DFT results

Calculations on KLi2AsO4 [I-42m] with DFT-PBEsol yield a low-frequency dielectric constant of 7.1.

With DFT-PBEsol, we obtain for ordered Sn0.5Ge0.5Se [R-3m] (-1% biaxial strain in the (0001) plane) an a-axis lattice constant of 4.017 Å, a unit-cell edge length c of 20.18 Å, a ρ of 6.170 g/cm3, an avg. NN distance rNN of 2.830 Å, a shortest Sn nearest-neighbour distance of 2.940 Å and a maximum first-shell bond length around tin of 2.940 Å.

With DFT-PBE, we obtain for NaAgSn [P6_3/mmc] a volume per atom of 23.0 Å³/atom.

Calculations on ordered Ge0.7Si0.3 [R3m] with DFT-PBEsol yield a volume per atom of 21.9 Å³/atom.

Calculations on TiWSi2 [Pmm2] with DFT-r2SCAN yield a volume per atom of 14.6 Å³/atom.

With DFT-PBE, we obtain for Ru2RhAgAl4 [R-3m] a ρ of 7.701 g/cm3, an avg. NN distance rNN of 2.575 Å, an a-axis lattice constant of 4.298 Å, a unit-cell edge length c of 21.06 Å and a ⟨d⟩ from the Rh site to its 8 NNs of 2.584 Å.

With PBE0@PBE, we obtain for Nb2O5 [Pmmn] a calculated electronic band gap of 4.77 eV. Measurements on Nb2O5 (phase not stated) find a band gap of 3.4 eV (n-type).

With DFT-PBE, we obtain for MgZn5O6 [Cm] (+3.6% uniaxial strain along [001]) a mh* (harmonic average over directions) of 0.560 mₑ, a ΔE vs. the undeformed cell of 5.267 meV per atom and a stress along the uniaxial loading direction (positive for tension) of 4.035 GPa.

With PET-OMAD-S (machine-learned potential), we obtain for TaNbP2 [Imm2] (+1% biaxial strain in the (001) plane) (remark: without LO-TO splitting) a top zone-centre optical mode of 375 1/cm.

With LDA (VWN), we obtain for Co2NiAl3 [P-3m1] a calculated electronic band gap of 0.00 eV.

Calculations on SrZrO2I2 [P4mm] with SevenNet-0+D3(BJ) (machine-learned potential) yield a K0 of 38 GPa.

Calculations on InSi2VO8 [I-4m2] with DFT-PBEsol yield an a-axis lattice constant of 6.404 Å, a unit-cell edge length c of 5.941 Å, a ρ of 4.770 g/cm3 and an avg. NN distance rNN of 1.703 Å.

With PET-MAD-S 1.6 (machine-learned potential), we obtain for ZrWC [P4_2/mcm] a volume per atom of 13.4 Å³/atom.

With PW91, we obtain for Ba2La2MnO6 [I4/mmm] (-1.5% uniaxial strain along [110]) (remark: doubtful) a N(E) within ~0.4 eV of EF of 0.198 states/eV per atom and a DOS spin polarization near EF of -31.98 %.

Calculations on TiMo [R-3m] with PET-OMat-S (machine-learned potential) yield a ΔE (vs. Cmmm phase) of 251.3 meV per atom.

With HSE03, we obtain for Cu2InGaO4 [P-3m1] (+2.4% biaxial strain in the (10-10) plane) (remark: doubtful: it includes the strain energy of another functional's geometry) a ΔE vs. the undeformed cell of 20.92 meV per atom.